Computed values

* C10H4Cl2N4Te4 (space group P21/c): LDA hole mass (harmonic mean over directions) 1.863 m_e
* AuRbCs4O2Se (space group No. 123): AM05 (remark: doubtful) hole mass (harmonic mean over directions) 1.679 m_e
* Zn3SeTe2 (space group No. 21), +1.5% biaxial (001) strain at constant perpendicular cell length: GLLB-SC hole mass (harmonic mean over directions) 0.276 m_e
* PbHfN2O8 (space group P-3): rMGGAC (remark: doubtful) hole mass (harmonic mean over directions) 2.289 m_e
* N (space group P63/mmc), +2% biaxial strain in the (0001) plane: rev-vdW-DF2 (remark: doubtful: two programs disagree under rev-vdW-DF2) hole mass (harmonic mean over directions) 3.316 m_e
* BiLuC3N6 (space group No. 146): HSE06 (remark: doubtful) hole mass (harmonic mean over directions) 2.407 m_e
* C8H18P2O4 (space group No. 12): HISS (remark: doubtful) hole mass (harmonic mean over directions) 6.288 m_e
* Al5B2P2As5 (space group R3m), +3% biaxial strain in the (0001) plane, other dimensions held: PBEsol (remark: doubtful: the gap is so narrow that the bands may be inverted) hole mass (harmonic mean over directions) 0.217 m_e